First-principles data

When Bi_Os at the (0001) I2 stacking fault in Os (P63/mmc) is calculated with r2SCAN (remark: not checked against measurements; the reference site may not be converged), the segregation energy at the site closest to the fault plane (negative = bound) is -1.355 eV.

We ran PBE0-D3(BJ)/SMD//B3LYP-D4 on Ge–O bond breaking by H3PO4(aq) in the oxide of SiGe modeled as a Ge(OH)3-OSiH3 cluster (with 2 extra explicit water molecules and 1 M etchant, via an associative route) (remark: this method missed its lab check) and found that its activation free energy at 25 °C (largest rise from the reactants or any earlier minimum) is 40.5 kJ mol⁻¹ and its log10 of the reaction rate per bond in 1/s from the Eyring equation at 25 °C with 1 M etchant is 5.7.

When cleavage fracture on (10-11) planes in LiO3Ta (R3c) (LiNbO3 structure type, corrugated cleavage plane, 0.60 Å interlock, both surfaces O-terminated) is calculated with r2SCAN (remark: not checked against measurements; may depend on the slab's thickness; this cut was chosen for its relaxed work, and a flat one may break fewer bonds), the rigid decohesion energy (sum over both surfaces, no relaxation) is 6.02 J m-2 and the unrelaxed cleavage energy per broken bond is 1.17 eV.

When La on Hf's site next to Si on Hf's site in monoclinic HfO2 (P21/c) (charge 0, spin 1/2, about C1 symmetry, nucleus: O with 3 Hf at 2.05 to 2.12 Å, 2.68 Å from the atom with the most spin) is calculated with DD-PBE0 on HSE06 geometries (remark: a lower, rearranged state exists), the isotropic hyperfine parameter a for ¹⁷O is -4.86 MHz, the anisotropic ¹⁷O hyperfine coupling constant b (A∥ = a + 2b) is -3.59 MHz, the ¹⁷O CQ is -0.70 MHz and the Voronoi spin population of the atom is 0.020 electrons.

We ran HSE06 on Pt substituting for Al in AlGa3P4 (P-43m) (ordered phase of the alloy) and found that its nearest-neighbour Pt–P distance, charge state +1 is 2.30 Å, its off-center displacement of Pt (charge state +1) is 0.22 Å, its nearest-neighbour Pt–P distance, charge state 0 is 2.31 Å, its off-center displacement of Pt (charge state 0) is 0.20 Å, its nearest-neighbour Pt–P distance, charge state -1 is 2.32 Å and its off-center displacement of Pt (charge state -1) is 0.01 Å.

When a P4mm KNbO3(001) slab between two SrO-terminated SrMoO3(001) electrodes held at the same potential (17 cation planes thick, ending in NbO2, cubic perovskite SrMoO3 strained to fit the film, started as one domain, polarity named as it started, at the interface that the polarization points toward) is calculated with r²SCAN+rVV10 (remark: not checked against measurements; the film split into two opposed domains, so its polarization and field are only means), the areal number density of film Nb to electrode Sr contacts is 25.4 per nm², the shortest distance from a film niobium atom to an electrode strontium atom is 3.47 Å, the average Nb(film)–Sr(electrode) bond length is 3.47 Å, the areal number density of film K to electrode Sr contacts is 6.3 per nm², the shortest distance from a film potassium atom to an electrode strontium atom is 4.05 Å and the average K(film)–Sr(electrode) bond length is 4.05 Å.

We ran one-shot HSE06 on r²SCAN+rVV10 orbitals and geometries on a vacuum-separated Hf0.5Zr0.5O2 (100) slab containing 6 cation planes and constructed from the non-centrosymmetric orthorhombic structure (space group Pca2_1) (polarization along c, layer-ordered Hf/Zr, 1×2 surface cell, clean faces, 2 Sm on Hf sites and 1 O vacancy per 51 Å², dopants in the second cation layer on the side whose vacuum level was lower in the undoped film) (remark: not checked against measurements; the k-mesh can miss a band edge; 4f levels left out) and found that its IE on the side of the slab with the higher vacuum level before doping is 8.36 eV, its IE on the side of the slab with the lower vacuum level before doping is 7.63 eV, its electron affinity at the face with the higher vacuum level before doping is 3.67 eV, its EA, face with the lower undoped vacuum level is 2.94 eV and its computed E_gap (counting any surface states) is 4.69 eV.

When Ag substituting for Ga in beta-Ga2O3 (C2/m) (charge 0, spin 1, on the Ga site with 6 O at a mean 2.00 Å, about Cs symmetry, nucleus: O with 3 Ga at 1.86 to 2.05 Å and 1 Ag at 2.18 Å, 2.18 Å from the atom with the most spin, mean of 2 alike) is calculated with r²SCAN on HSE06 geometries (remark: in a test radical the isotropic part was over 25% off the all-electron value), the isotropic hyperfine parameter a for ¹⁷O is -30.8 MHz and the anisotropic ¹⁷O hyperfine coupling constant b (A∥ = a + 2b) is -13.4 MHz.